First-principles data

| Crystal | Space group | System | Functional | Remark | Result |
|---|---|---|---|---|---|
| Al₂Ga₂AsSb₃ | Pm | neutral Ga vacancy (site 2 of 4), 32-atom cell | PBEsol | - | calculated gap between the highest occupied and lowest unoccupied levels 0.000 eV |
| RhAg₂Ir₄ | Cmcm | - | r²SCAN+SOC | - | near-Fermi-level density of states (DOS, window half-width ≈ 0.4 eV) 0.990 states/eV per atom |
| VPt7 | I4/mmm | - | LDA | doubtful: it includes the strain energy of another functional's geometry | formation energy per atom -0.26 eV/atom |
| CuThPO | P4/nmm | - | r2SCAN | - | formation energy per atom -2.19 eV/atom |
| Cu₂C₃S₃ | P-1 | substitutional Si impurity at the C site (site 3 of 3), 16.7% Si | r2SCAN | - | lattice parameter a 3.924 Å; length of lattice vector b 8.726 Å; unit-cell parameter c 8.163 Å; mean dopant-site bond length (CN = 2) 1.786 Å; relative change in volume per atom 4.140 % |
| Sc3GaAl2N6 | Cm | - | MACE-MPA-0 (machine-learned potential) | - | cell volume per atom 12.7 Å³/atom |
| Nb₂PtTe₆ | C2/m | - | vdW-DF-C09 | - | formation energy per atom -0.33 eV/atom |
| Al₁₀Cu₄Ru | I4/mmm | substitutional Sn impurity at the Al site (site 1 of 3), 1 in 20 | vdW-DF2 | doubtful: it includes the strain energy of another functional's geometry | ΔE_sub 1.20 eV |
| MgPdGa | Pnma | (100) surface, 8.7 Å film | LDA | doubtful: it includes the strain energy of another functional's geometry | surface energy γ 1.38 J/m^2 |
| K₃OBr(100) | P4/mbm | 14.5 Å film | PBEsol | - | surface energy γ 0.26 J/m^2 |
| Sc6SbSe5 | C2/m | (010) surface, 5.8 Å film | r2SCAN | - | surface energy γ 0.95 J/m^2 |
| MnB4 | - | (010) film, about 11 Å thick | HISS | - | calculated E_gap 0.00 eV |
| Al₂GaSe₃ | C2/m | - | SevenNet-0+D3(BJ) (machine-learned potential) | - | formation energy per atom -0.63 eV/atom |
| Hf₂SSe₃ | - | two-dimensional crystal | HISS | - | calculated widest band gap in the vicinity of the Fermi level 1.783 eV; calculated gap between the highest occupied and lowest unoccupied levels 1.783 eV |
| Eu | P63/mmc | (0001) surface, 12.2 Å film | HSE06 | doubtful: it includes the strain energy of another functional's geometry | surface energy γ 0.46 J/m^2 |
| AlB₄P₃As₂ | R3m | neutral Al-on-B antisite defect (site 4 of 4), 70-atom cell, from the pure elements | r2SCAN | - | defect formation enthalpy ΔH_f -0.26 eV |